| crystal | space group | functional | result |
|---|---|---|---|
| CsCdCmTe3 | Cmcm | r²SCAN+rVV10 | net magnetic moment 0.00 μB per formula unit |
| Sr₂PtCmO₆ | P2₁/c | r2SCAN | net magnetic moment 6 μB per formula unit; spontaneous magnetization 0.50 T; spin polarization of the density of states at the Fermi level 100 % |
| CmRe₂O₈ | Fm3̄m | r2SCAN | net magnetic moment 6.49 μB per formula unit; spontaneous magnetization 0.34 T; spin polarization of the density of states at the Fermi level -52 % |
| LaCmZr₂O₇ | Imma | r2SCAN | net magnetic moment 0.00 μB per formula unit |
| InCm₂SbO₇ | Imma | r2SCAN | net magnetic moment 0.00 μB per formula unit |
| NaSr₂CmTi₄O₁₂ | P4̄2m | r2SCAN | net magnetic moment 7 μB per formula unit; spontaneous magnetization 0.35 T |
| Fr₂KCmF₆ | I4/m | r2SCAN | net magnetic moment 7 μB per formula unit; spontaneous magnetization 0.36 T |
| K3Cm(PO4)2 | P21/m | r2SCAN | net magnetic moment 0.00 μB per formula unit |
| K₃CmV₂O₈ | P2₁/m | r2SCAN | net magnetic moment 0.00 μB per formula unit |
| ScCm(BO3)2 | R-3 | r2SCAN | net magnetic moment 7 μB per formula unit; spontaneous magnetization 0.71 T |
| Eu₃CmV₄O₁₆ | C222 | r2SCAN | net magnetic moment 25 μB per formula unit; spontaneous magnetization 0.87 T |
| YCo₂CmO₆ | Pmc2₁ | r²SCAN+U | net magnetic moment 0.00 μB per formula unit |